- Fe4 In1 Ti1 [F4̄3m]: DFT-r2SCAN (remark: doubtful) density of states within about 0.2 eV of the Fermi level 0.806 states/eV per atom, spin polarisation near the Fermi level -34.42 %, shear modulus (Hill average) 80.46 GPa, Young's modulus (Hill average) 197.8 GPa, elastic constant C11 207.3 GPa, elastic constant C12 79.04 GPa
- 2H-niobium ditelluride: r2SCAN+D3(BJ) density of states within about 0.2 eV of the Fermi level 0.984 states/eV per atom
- As1 Au3 S4 [I4̄2m]: LAK density of states within about 0.2 eV of the Fermi level 0.076 states/eV per atom
- B19 TiPt: WC density of states within about 0.2 eV of the Fermi level 1.025 states/eV per atom, mean Fermi velocity 3.255 10⁵ m/s